Computed values

Task: estimate the PET-OMat-S (machine-learned potential) result for PdSbAs (Pmn2₁) (remark: doubtful: it relaxed to a cell whose proportions differ from the given one's by over 8%).
Answer: enthalpy of formation -0.30 eV/atom

Q: What does r2SCAN give for MgPtPdSn (Pmmm)?
A: The enthalpy of formation is -0.65 eV/atom.

Q: What does r2SCAN-L give for V₂IrC (R3m)?
A: The enthalpy of formation is -0.59 eV/atom.

Q: What does r2SCAN give for ordered SnS₀.₂Se₀.₄Te₀.₄ (I4mm)?
A: The enthalpy of formation is -0.32 eV/atom.

Q: What does MACE-MPA-0 (machine-learned potential) give for Pd₂CuZn₅ (I4/mmm)?
A: The enthalpy of formation is -0.33 eV/atom.

Task: estimate the OFR2 result for SrScPt₂Ga₄ (Amm2) (remark: doubtful: it includes the strain energy of another functional's geometry).
Answer: enthalpy of formation -0.76 eV/atom

Task: estimate the PBEsol result for TaRhAl (Imma).
Answer: enthalpy of formation -0.56 eV/atom

Q: What does HSE06 give for CaLiScIn (F-43m)?
A: The enthalpy of formation is -0.27 eV/atom.

Task: estimate the SG4 result for In₂AlNAs₂ (P3m1).
Answer: enthalpy of formation 0.01 eV/atom

Task: estimate the r2SCAN result for ordered LaNiAs₀.₅Sb₀.₂₅P₀.₂₅ (Imm2).
Answer: enthalpy of formation -1.14 eV/atom

Q: What does HSE06 give for YAgSe₂ (P3̄m1)?
A: The enthalpy of formation is -1.42 eV/atom.

Task: estimate the LDA result for Ru2ZnAl3 (Cmmm).
Answer: enthalpy of formation -0.51 eV/atom

Task: estimate the r2SCAN+SOC result for AuSn₂Sb (R3m) (remark: doubtful: it includes the strain energy of another functional's geometry).
Answer: enthalpy of formation 0.03 eV/atom

Q: What does PET-MAD-S 1.6 (machine-learned potential) give for In2GaAl2N5 (Cm)?
A: The enthalpy of formation is -0.79 eV/atom.

Q: What does HSE06 give for kesterite copper cadmium germanium selenide?
A: The enthalpy of formation is -0.46 eV/atom.

Q: What does r2SCAN+D3(BJ) give for CuAgHgI₄ (I4̄)?
A: The enthalpy of formation is -0.48 eV/atom.